First-principles data

Task: estimate the SevenNet-0 (machine-learned potential) result for NbFe<sub>6</sub>Pb<sub>6</sub> (P6/mmm, no. 191).
Answer: min. optical phonon freq. at Γ (imag. as negative) -57.13 cm⁻¹